* Zr3CN2 (space group P-3m1), (10-11) surface, ending in Zr over C and, on the other side, ending in N over Zr and N: r2SCAN mean E<sub>surf</sub> 2.21 J m-2, mean tensile surface stress averaged over in-plane directions 0.8 N/m
* In-Al-Bi compound InAlBi<sub>2</sub> (space group I-42d), (001) slab, terminated by 2 Bi, with InAl beneath and, on the other side, InAl-terminated, with 2 Bi beneath: r2SCAN+rVV10 mean E<sub>surf</sub> 0.70 J m-2, mean tensile surface stress averaged over in-plane directions 0.5 N/m